Calculated properties

H-transfer step from adsorbed CHNH to the Pt(111) surface, CHNH* → HCN* + H* by rev-vdW-DF2 (remark: this method missed its lab check) => activation barrier relative to the adsorbed reactant 1.31 eV
the reaction Si2H6* → 2 SiH3* on Si-terminated IrSi(011) (axes b < a < c) precovered with 7.6 Si per nm², 1.57 nm² cell by r2SCAN+rVV10//rev-vdW-DF2 (remark: the same calculation in rev-vdW-DF2 missed its lab check on clean surfaces' barriers) => activation barrier relative to the adsorbed reactant 0.67 eV, reverse activation energy relative to the separately adsorbed products 2.01 eV, energy of the activated complex relative to the reactant in the gas phase 0.22 eV
H loss from cyclic C(CH$_2$CH$_3$)CH$_2$CH$_2$CH$_2$CH* to cyclic C(CH$_2$CH$_3$)CH$_2$CH$_2$CHCH* and adsorbed H on Al-terminated Ni$_2$Al$_3$(10-11) by r2SCAN+rVV10//rev-vdW-DF2 (remark: the same calculation in rev-vdW-DF2 missed its lab check) => activation barrier relative to the adsorbed reactant 1.00 eV, energy of the activated complex relative to the reactant in the gas phase -0.60 eV
the reaction SiF2I* → SiFI* + F* on Co/Si-terminated CoSi2(110) by rev-vdW-DF2 (remark: this method missed its lab check) => activation barrier relative to the adsorbed reactant 0.86 eV
H elimination from adsorbed SiH$_3$N(CH$_3$)$_2$ to adsorbed SiH$_2$N(CH$_3$)$_2$ on Si-terminated PtSi(011) (lattice axes b < a < c) carrying 6.3 Cl/nm², in-plane cell area 1.58 nm² by optB88-vdW//rev-vdW-DF2 (remark: the same calculation in rev-vdW-DF2 missed its lab check on clean surfaces' barriers) => activation barrier relative to the adsorbed reactant 1.00 eV, energy of the activated complex relative to the reactant in the gas phase 0.50 eV
conversion of adsorbed H$_2$O to adsorbed OH plus adsorbed hydrogen on Rh(211) covered beforehand by 1.7 hfac per nm², 1.78 nm² cell, hfac: hexafluoroacetylacetonate by r2SCAN+rVV10//rev-vdW-DF2 (remark: the same calculation in rev-vdW-DF2 missed its lab check on clean surfaces' barriers; the layer rearranges into a lower form than its reference; the layer has a lower arrangement that the search missed; counts from the reactant's rearranged layer; the search may have missed a lower arrangement of the layer; the slab's lower magnetic state isn't used) => activation barrier relative to the adsorbed reactant 1.17 eV
dissociation of adsorbed Si$_3$H$_8$ into adsorbed SiH$_3$SiHSiH$_3$ and H on CH$_2$CHCH$_2$-precovered Co/Si-terminated CoSi(100) (3.4 CH$_2$CHCH$_2$/nm²), in-plane cell area 1.17 nm² by optB88-vdW//rev-vdW-DF2 (remark: the same calculation in rev-vdW-DF2 missed its lab check on clean surfaces' barriers; the layer rearranges into a higher form than its reference, and a lower one may exist; it may split as it lands) => activation barrier relative to the adsorbed reactant 0.51 eV
CH$_3$CHCH$_2$* → CH$_3$CHCH* + H* on Si/Ti-terminated Ti$_5$Si$_3$(0001) by r2SCAN+rVV10//rev-vdW-DF2 (remark: the same calculation in rev-vdW-DF2 missed its lab check; run without spin, with rev-vdW-DF2's change with spin added; the program warned about an electronic state) => activation barrier relative to the adsorbed reactant 0.71 eV, energy of the activated complex relative to the reactant in the gas phase -1.30 eV